Simulation summary

GGA-PBEsol run on tetragonal Al4Ni2RhRu (P4/mmm, tetragonal), point defect Cu_Ru, 1/4 substitution finished: substitution energy = 0.83 eV
r²SCAN run on rhombohedral As3La8PSe4 (R-3m, rhombohedral), point defect Hf_La (next to 2 As, 1 P and 3 Se), 1/16 substitution finished: density of states within about 0.4 eV of the Fermi level = 0.430 states/eV per atom
HSE run on monoclinic As7GaIn7Sb (Cm, monoclinic), point defect V_As^{0} (site 4 of 5), 32-atom simulation cell, with respect to the elemental phases (remark: doubtful: it includes the strain energy of another functional's geometry) finished: formation energy = 2.90 eV
r²SCAN run on tetragonal KLaNaNbO5 (P4/nmm, tetragonal), point defect Hf_Nb, 1/4 substitution (remark: doubtful) finished: substitution energy = 1.44 eV
HSE run on cubic MgPdPtZr(110) surface (F-43m, cubic), 13.7 Å thin film (remark: doubtful: it includes the strain energy of another functional's geometry) finished: surface energy = 1.41 J/m²
r²SCAN run on tetragonal B2V2Zr(100) surface (I4/mmm, tetragonal), 8.5 Å thin film finished: density of states within about 0.2 eV of the Fermi level = 0.774 states/eV per atom
PET-OMat-S (machine-learned potential) run on orthorhombic Cu2Lu2PbSe6Sr (Amm2, orthorhombic) finished: volume = 23.9 Å³ per atom
HSE run on Ni4Au2Sn7 (C2/m) finished: density of states within about 0.4 eV of the Fermi level = 0.284 states/eV per atom